Computed values

[rev-vdW-DF2] splitting of an acac ligand from adsorbed Rh(acac)3, giving adsorbed Rh(acac)2 and co-adsorbed acac, on the rhodium (211) surface precovered with 0.6 CH3 per square nanometre, 1.78 nm² cell, acac: acetylacetonate (remark: DFT didn't follow the whole path): transition-state Rh–O bond length for the bond being broken = 2.25 angstrom, abs(ν_imag) at the TS, rigid slab = 99 cm-1, q_Bader(ads) at the TS = -0.92 e, ZPE correction to E_a,fwd = -0.12 eV